With DFT-r2SCAN, we obtain for Ba3ZrOs2O9 (P63/mmc) an oxygen 2p occupation number per atom of 5.0 and a mean energy of the filled oxygen 2p states measured from the Fermi level of -4.74 eV.
Calculations on La₃Ni₂Cu₃ (No. 63) with DFT-r2SCAN yield an E_form of -0.22 eV atom⁻¹.
Calculations on Y₂NiN₂ (No. 139) with DFT-r2SCAN yield an yttrium 4d occupation number per atom of 1.6, a mean energy of the filled yttrium 4d states measured from the Fermi level of -2.94 eV, a nickel 3d occupation number per atom of 8.7, a mean energy of the filled nickel 3d states measured from the Fermi level of -1.58 eV, a nitrogen 2p occupation number per atom of 4.2 and a mean energy of the filled nitrogen 2p states measured from the Fermi level of -3.41 eV.
Calculations on BaAg₂ThI₈ (No. 2) with r²SCAN+rVV10 yield a nearest-neighbour Ag–I distance of 2.77 Å, a nearest-neighbour Th–I distance of 3.05 Å and a nearest-neighbour Ba–I distance of 3.40 Å.
Calculations on Rh₂SbAs (No. 11) with DFT-HSE06 yield a calculated energy gap of 0.00 eV.
With DFT-r2SCAN, we obtain for BaAg₄In₆ (No. 187) an indium 5p occupation number per atom of 2.2 and a mean energy of the filled indium 5p states measured from the Fermi level of -3.24 eV.
With DFT-r2SCAN, we obtain for Sr₆NiCu (No. 163) an average volume per atom of 42.9 Å^3/atom.
Calculations on Nb₃Te (No. 223) with DFT-r2SCAN yield a G of 92.1 GPa, an elastic modulus of 235 GPa, a negative ratio of transverse to axial strain of 0.28, a ρ of 9.22 g/cm3, an inverse volume compressibility of 176 GPa and a universal anisotropy factor A_U of 0.09.
Calculations on Sr₂Zn₄In₃Al (No. 115) with DFT-r2SCAN yield a density of states at the Fermi level of 0.37 per eV per atom.
Calculations on Ag₃GaAl₂ (No. 11) with DFT-r2SCAN yield an E_form of 0.02 eV atom⁻¹.
Calculations on Mg₈Au₂Ga (No. 71) with DFT-r2SCAN yield a gold 5d occupation number per atom of 9.8, a mean energy of the filled gold 5d states measured from the Fermi level of -5.27 eV, a gallium 4s occupation number per atom of 1.7, a mean energy of the filled gallium 4s states measured from the Fermi level of -6.30 eV, a gallium 4p occupation number per atom of 3.9 and a mean energy of the filled gallium 4p states measured from the Fermi level of -2.45 eV.
Calculations on kagome Fe₃Sn₂ (No. 166) with DFT-r2SCAN yield a Fe–Fe nearest-neighbor distance of 2.55 Å and a nearest-neighbour Fe–Sn distance of 2.67 Å.
Calculations on C₉H₁₁CdClN₆O (No. 2) with r²SCAN+SOC yield a r2SCAN band gap with spin-orbit coupling of 3.60 eV.
Calculations on SrYAgS₃ (No. 11) with r²SCAN shifted to the HSE06 gap yield an index of refraction at 589 nm for light polarized 34° from the c-axis of 2.49, a refractive index along the b axis at 589 nm of 2.52 and a refractive index for 589 nm light polarised at an angle of 48° to the a-axis of 2.53.
Calculations on CsKPuCl6 (P-31c) with DFT-HSE06 yield a calculated min. direct gap of 2.96 eV.
With DFT-r2SCAN, we obtain for BaAg₄As₃ (No. 123) an interband imaginary permittivity ε″ at 3 eV of 11 and an interband imaginary permittivity ε″ at 5 eV of 7.0.
With DFT-r2SCAN, we obtain for TiRuRhZn (No. 99) an avg. Bader vol. (Ti) of 8.9 Å3, an avg. Bader vol. (Ru) of 17.7 Å3, an avg. Bader vol. (Rh) of 17.8 Å3 and an avg. Bader vol. (Zn) of 11.1 Å3.
Calculations on CaV₃O₅ (No. 11) with r²SCAN+U yield a stiffness matrix element C46 of -4.6 GPa.
With r²SCAN+rVV10, we obtain for Ca4SbAsBr2 (P2/m) a nearest-neighbour Ca–As distance of 2.90 Å, a nearest-neighbour Ca–Sb distance of 3.01 Å and a nearest-neighbour Ca–Br distance of 3.19 Å.
Calculations on Mg₆RhCu₅ (No. 65) with DFT-r2SCAN yield an intraband plasma frequency of 6.76 eV, a √⟨v_F²⟩ of 8.70 ×10⁵ m/s, a ρλ of 9.70 ×10⁻¹⁶ Ω m², an ω_p,min of 6.59 eV, a maximum plasma frequency of 6.96 eV and a ρλ product along the best axis of 9.24 ×10⁻¹⁶ Ω m².
Calculations on scandium tungstate (No. 13) with DFT-r2SCAN yield an energy separation ΔE to the next valence band of 0.00 eV.
Calculations on CaLa₅Te₆ (No. 12) with r²SCAN+rVV10 yield a lanthanum 5d occupation number per atom of 2.2, a lanthanum 4f occupation number per atom of 0.2, a mean energy of the filled lanthanum 4f states measured from the Fermi level of -2.08 eV, a tellurium 5s occupation number per atom of 1.6, a mean energy of the filled tellurium 5s states measured from the Fermi level of -12.26 eV and a tellurium 5p occupation number per atom of 4.5.
With r²SCAN+rVV10, we obtain for Ca9Bi3N2 (P-3m1) an incompressibility of 46 GPa.
Calculations on Ba2MgSn6 (P-3m1) with DFT-r2SCAN yield an interband imaginary permittivity ε″ at 0.5 eV of 81, an interband imaginary permittivity ε″ at 0.75 eV of 42, an interband imaginary permittivity ε″ at 1 eV of 27, an interband imaginary permittivity ε″ at 1.25 eV of 23, an interband imaginary permittivity ε″ at 1.5 eV of 24 and an interband imaginary permittivity ε″ at 2 eV of 21.
With DFT-r2SCAN, we obtain for Ta₄InC₂As (No. 187) an avg. Bader vol. (Ta) of 13.5 Å3, an avg. Bader vol. (In) of 23.0 Å3, an avg. Bader vol. (C) of 11.6 Å3 and an avg. Bader vol. (As) of 19.2 Å3.
With r²SCAN+rVV10 shifted to the HSE06 gap, we obtain for Cs₂CoVSe₄ (No. 70) a n(0) of 2.55, a high-frequency dielectric constant of 6.50, a n(589 nm) of 2.57, an optical birefringence (λ → ∞) of 0.689, a birefringence at 589 nm of 0.206 and an absorption threshold for vertical transitions at α = 1 μm⁻¹ of 1.06 eV.
Calculations on La₈Rh₃Ir₂ (No. 12) with DFT-r2SCAN yield an intraband plasma frequency of 2.42 eV, a √⟨v_F²⟩ of 3.12 ×10⁵ m/s, a ρλ of 28.2 ×10⁻¹⁶ Ω m², an ω_p,min of 2.24 eV, a maximum plasma frequency of 2.59 eV and a ρλ product along the best axis of 25.4 ×10⁻¹⁶ Ω m².
With r²SCAN+rVV10, we obtain for Ca(NH₃)(H₅BN)₂ (No. 14) a nearest-neighbour N–H distance of 1.01 Å, a nearest-neighbour B–H distance of 1.22 Å and a nearest-neighbour Ca–H distance of 2.31 Å.
Calculations on Sc₂Fe₃Cu (No. 194) with DFT-r2SCAN yield a real part ε_1 of the complex permittivity for 633 nm light of -2.7 and an imaginary part of the dielectric function at 633 nm of 19.
Calculations on Ra₃Ir₂H₁₂ (No. 164) with DFT-r2SCAN yield an E_form of -0.62 eV atom⁻¹.
Calculations on Pa5PuN6 (C2/m) with DFT-r2SCAN yield a local magnetic moment on Pu of 4.27 μ_B.
Calculations on MnGeSe₃ (No. 148) with r²SCAN+rVV10 yield a net magnetization of 0.41 T and a spin polarization ratio at the Fermi level of 100 %.